{"formula": "CSi2", "sg": "P3m1", "xc": "LDA", "density of states within about 0.2 eV of the Fermi level [states/eV per atom]": 0.216}